DFT results

## Fe3N (P6322)
GGA-PBEsol results
remark: without LO-TO splitting
highest-frequency Γ mode without LO–TO splitting: 603 1/cm

## cubic MgNi3S4 (P-43m)
r²SCAN results
electronic DOS in a window of about ±0.2 eV centered on the Fermi energy: 0.789 states/eV per atom

## monoclinic Cd2PdPtH8 (C2/m)
GGA-PBEsol results
remark: without LO-TO splitting
highest-frequency Γ mode without LO–TO splitting: 2018 1/cm

## K2CdSnS4 (I-4), at 1 GPa
optB88-vdW results
mean atomic volume: 28 Å³/atom

## orthorhombic Mn2N (Pnnm)
HSE results
magnetization M: 2.1 μB per atom

## tetragonal ordered AlAs0.2Sb0.8 (I-4), external pressure of 0.5 GPa
PET-OMat-S+D3(BJ) (machine-learned potential) results
mean atomic volume: 27 Å³/atom

## monoclinic CsKAg2O4 (C2), -3% equibiaxial strain in (001)
GGA-PBEsol results
mean atomic volume: 21 Å³/atom

## TiCu4ZnAl2 (P4/mmm)
r²SCAN+SOC results
mean atomic volume: 13 Å³/atom

## ZnZrRuRh (F-43m)
HSEsol results
remark: without LO-TO splitting
highest-frequency Γ mode without LO–TO splitting: 202 1/cm

## tetragonal LaPdMnGe2 (I-4m2), +1% equibiaxial strain in (110)
r²SCAN results
relative change in the (110) interplanar spacing: -0.840 %

## monoclinic Cu4Al (C2/m)
GGA-PBEsol results
electrical resistivity at 300 K: 4 uOhm cm

## Ti2AuH2 (I4/mmm)
DFT-LDA results
mean atomic volume: 10 Å³/atom

## MgCd2Zn2Te5 (I-4m2)
GGA-PBEsol results
remark: doubtful
mean electronic dielectric constant ε∞: 8.174
long-wavelength refractive index n∞ averaged over polarisation directions: 2.859

## tetragonal InSb2O4Br (P4/mmm)
DFT-LDA results
average electron effective mass: 0.24 m_0

## trigonal ZrNbMo4 (P-3m1)
OFR2 results
electronic DOS in a window of about ±0.2 eV centered on the Fermi energy: 0.667 states/eV per atom

## Tl4O4ClFI2 (Fmm2)
r²SCAN+D3(BJ) results
mean atomic volume: 23 Å³/atom

## orthorhombic PbZn3Se2Te2 (Amm2)
DD-RSH-CAM results
theoretical lowest direct band-gap energy E_dir: 2.277 eV

## hexagonal ZrAl2 (P6/mmm)
TM results
mean atomic volume: 18 Å³/atom

## rhombohedral As4Se3 (R-3m), uniaxial [1-100] strain of +1.5%
r²SCAN+D3(BJ) results
remark: without LO-TO splitting
highest-frequency Γ mode without LO–TO splitting: 283 1/cm

## YPdMgGe2 (I-4m2)
HSE results
ΔHf: -0.8 eV per atom

## monoclinic Mn6SSe2Te3 (Pm)
GGA-PBEsol results
remark: not the ground state
bulk modulus B: 33 GPa

## trigonal Ga2AlP3 (P3m1), +2% equibiaxial strain in (0001)
r²SCAN0 results
theoretical lowest direct band-gap energy E_dir: 3.255 eV

## orthorhombic MgCuZn2O4 (Pmm2)
DFT-LDA results
magnetization M: 0.1 μB per atom

## orthorhombic TiTaCo2Si2 (Amm2)
r²SCAN results
remark: without LO-TO splitting
highest-frequency Γ mode without LO–TO splitting: 440 1/cm